First-principles data

monoclinic zirconium oxide (P2<sub>1</sub>/c), complex formed by a Si atom occupying a Zr lattice site and a Si atom occupying a Zr lattice site, lowest formation energy configuration for each q / hybrid DFT (HSE06) (remark: not checked against measurements) / hydrostatic strain-induced shift in formation energy for charge state q = 0 at ΔV/V = -1.5%: -141 meV / hydrostatic strain-induced shift in formation energy for charge state q = 0 at ΔV/V = +1.5%: 134 meV / change in defect formation energy at -2% biaxial strain in the (001) plane for charge state 0: -919 meV / change in defect formation energy at +2% biaxial strain in the (001) plane for charge state 0: 525 meV / formation energy change ΔE<sub>form</sub> of the defect in charge state 0 (uniaxial stress ∥ [100], -1% strain): -133 meV / formation energy change ΔE<sub>form</sub> of the defect in charge state 0 (uniaxial stress ∥ [100], +1% strain): 136 meV
*SiHBr<sub>3</sub> → *SiBr<sub>3</sub> + *H on Mo<sub>5</sub>Si<sub>3</sub>(110) (Si-terminated) / optB88-vdW//rev-vdW-DF2 (remark: not checked against measurements) / reaction energy E<sub>rxn</sub>, non-interacting separate adsorbates: -1.25 eV